a-InGaZnO (In:Ga:Zn = 2:1:3), O atom (bonded to 1 In and 3 Zn; 3.58 Å from the defect) at an O vacancy with one H 3.7 Å away (charge +1; as H on metal; the missing O was bonded to 3 In and 2 Zn; the metals nearest to the vacant site are Zn at 2.2 Å, In at 2.2 Å, In at 2.3 Å, In at 2.5 Å and Zn at 2.5 Å)
functional: HSE06 on r2SCAN geometries
remark: such values missed their lab check; a learned potential made the glass
quadrupole coupling C_Q of ¹⁷O: 3.18 MHz

In-Ga-O in the amorphous phase (In:Ga at. ratio 1:1), O atom (bonded to 2 In and 1 Ga; 2.59 Å from the defect) at an O vacancy holding one H (charge -1; as H on metal; the missing O was bonded to 2 In and 1 Ga; nearest metals Ga at 1.5 Å, In at 1.8 Å, In at 2.3 Å, Ga at 3.0 Å and Ga at 3.3 Å)
functional: HSE06 on r2SCAN geometries
remark: such values missed their lab check; a learned potential made the glass; it may ionize in a larger cell; metals trap two of the electrons, and in HSE06 such forms are almost never as stable as charge +1
quadrupole coupling C_Q of ¹⁷O: 5.76 MHz

a-InGaZnO (In:Ga:Zn = 1:4:1), O atom (bonded to 2 Ga and 1 Zn; to 2 Ga and 2 Zn without the defect; 3.04 Å from the defect) at an O vacancy holding one H (charge -1; as H on metal; the missing O was bonded to 1 In, 1 Ga and 1 Zn; nearest metals Zn at 2.2 Å, Ga at 2.2 Å, In at 2.5 Å, Ga at 2.8 Å and Zn at 3.1 Å)
functional: LAK on r2SCAN geometries
remark: such values missed their lab check; a learned potential made the glass; it may ionize in a larger cell; metals trap two of the electrons, and in HSE06 such forms are almost never as stable as charge +1
quadrupole coupling C_Q of ¹⁷O: 5.21 MHz

am-In2O3, O atom (bonded to 3 In; 3.29 Å from the defect) at interstitial H (charge -1; as H on metal; nearest metals In at 1.9 Å, In at 2.0 Å, In at 2.8 Å, In at 3.3 Å and In at 3.6 Å)
functional: r2SCAN
remark: such values missed their lab check; a learned potential made the glass; usually not the lowest form at this charge
quadrupole coupling C_Q of ¹⁷O: 5.37 MHz
field-gradient asymmetry η: 0.20

Ga-Zn-O in the amorphous phase (Ga:Zn at. ratio 1:2), O atom (bonded to 1 Ga and 2 Zn at 1.83 to 1.90 Å), sample 6, generated by quenching, no defect introduced
functional: r2SCAN with semicore states
remark: such values missed their lab check; a learned potential made the glass
quadrupole coupling C_Q of ¹⁷O: 4.46 MHz

a-InGaZnO (In:Ga:Zn = 1:1:2), O atom (bonded to 2 In and 2 Zn at 1.90 to 2.39 Å), sample 8, generated by quenching, no defect introduced
functional: LAK on r2SCAN geometries
remark: such values missed their lab check; a learned potential made the glass
quadrupole coupling C_Q of ¹⁷O: 1.96 MHz

In-Ga-O in the amorphous phase (In:Ga at. ratio 3:1), O atom (bonded to 3 In; to 3 In and 1 Ga without the defect; 2.35 Å from the defect) at an O vacancy (charge +2; the missing O was bonded to 4 In; nearest metals In at 2.1 Å, In at 2.2 Å, In at 2.4 Å, In at 2.6 Å and In at 3.5 Å)
functional: LAK on r2SCAN geometries
remark: such values missed their lab check; a learned potential made the glass; the structure isn't a minimum in HSE06
quadrupole coupling C_Q of ¹⁷O: 3.46 MHz

amorphous Ga-Zn oxide (Ga:Zn = 5:1), O atom (of a hydroxyl; neighbours Ga at 1.96 Å (which has 5 O), Ga at 1.97 Å (5 O); H at 1.005 Å; 1.01 Å from the defect) at interstitial H (charge +1; as a hydroxyl; nearest metals Ga at 2.3 Å, Ga at 2.4 Å, Ga at 2.5 Å, Ga at 2.6 Å and Ga at 3.4 Å)
functional: LAK on r2SCAN geometries
remark: such values missed their lab check; a learned potential made the glass; includes a lasting rearrangement of the glass
quadrupole coupling C_Q of ¹⁷O: 7.20 MHz
field-gradient asymmetry η: 0.22

In-Zn-O in the amorphous phase (In:Zn at. ratio 1:1), O atom (bonded to 2 In and 2 Zn at 2.02 to 2.17 Å), sample 5, generated by quenching, no defect introduced
functional: LAK on r2SCAN geometries
remark: such values missed their lab check; a learned potential made the glass
quadrupole coupling C_Q of ¹⁷O: 1.89 MHz

a-InGaZnO (In:Ga:Zn = 1:3:2), O atom (bonded to 2 Ga; 3.26 Å from the defect) at an O vacancy (charge +2; the missing O was bonded to 2 In and 1 Ga; nearest metals In at 2.2 Å, Ga at 2.8 Å, In at 3.0 Å, Zn at 3.2 Å and Ga at 3.3 Å)
functional: r2SCAN
remark: such values missed their lab check; a learned potential made the glass
quadrupole coupling C_Q of ¹⁷O: -5.19 MHz
field-gradient asymmetry η: 0.79

amorphous Ga-Zn oxide (Ga:Zn = 1:5), O atom (bonded to 3 Zn; 2.91 Å from the defect) at an O vacancy holding one H (charge -1; as H on metal; the missing O was bonded to 4 Zn; nearest metals Zn at 1.6 Å, Zn at 1.8 Å, Zn at 1.8 Å, Zn at 2.5 Å and Zn at 3.4 Å)
functional: HSE06 on r2SCAN geometries
remark: such values missed their lab check; a learned potential made the glass; metals trap two of the electrons, and in HSE06 such forms are almost never as stable as charge +1
quadrupole coupling C_Q of ¹⁷O: 4.88 MHz

In-Zn-O in the amorphous phase (In:Zn at. ratio 5:1), O atom (bonded to 3 In and 1 Zn; 3.99 Å from the defect) at an O vacancy (charge 0; the missing O was bonded to 3 In; nearest metals In at 1.8 Å, In at 1.9 Å, In at 2.4 Å, Zn at 3.0 Å and In at 3.8 Å)
functional: HSE06 on r2SCAN geometries
remark: such values missed their lab check; a learned potential made the glass
quadrupole coupling C_Q of ¹⁷O: 1.54 MHz

amorphous In-Zn oxide (In:Zn = 1:5), O atom (bonded to 2 In and 2 Zn; 3.57 Å from the defect) at interstitial H (charge +1; as a hydroxyl; nearest metals Zn at 2.3 Å, Zn at 2.4 Å, Zn at 2.8 Å, Zn at 2.8 Å and Zn at 2.8 Å)
functional: LAK on r2SCAN geometries
remark: such values missed their lab check; a learned potential made the glass
quadrupole coupling C_Q of ¹⁷O: 1.76 MHz

amorphous Ga2O3, O atom (neighbours Ga at 1.85 Å (which has 5 O), Ga at 1.89 Å (5 O), Ga at 1.97 Å (4 O); 2.64 Å from the defect) at interstitial H (charge -1; as H on metal; nearest metals Ga at 1.6 Å, Ga at 2.5 Å, Ga at 3.0 Å, Ga at 3.2 Å and Ga at 3.3 Å)
functional: HSE06 on r2SCAN geometries
remark: such values missed their lab check; a learned potential made the glass; usually not the lowest form at this charge; includes a lasting rearrangement of the glass
quadrupole coupling C_Q of ¹⁷O: 5.25 MHz
field-gradient asymmetry η: 0.04

amorphous In-Ga-Zn oxide (In:Ga:Zn = 10:1:1), O atom (bonded to 3 In at 2.06 to 2.14 Å), defect-free, quenched sample 7
functional: LAK on r2SCAN geometries
remark: such values missed their lab check; a learned potential made the glass
quadrupole coupling C_Q of ¹⁷O: -3.48 MHz

amorphous In-Ga-Zn oxide (In:Ga:Zn = 1:1:4), O atom (bonded to 1 In, 1 Ga and 2 Zn at 1.87 to 2.16 Å), defect-free, quenched sample 5
functional: r2SCAN with semicore states
remark: such values missed their lab check; a learned potential made the glass
quadrupole coupling C_Q of ¹⁷O: -2.41 MHz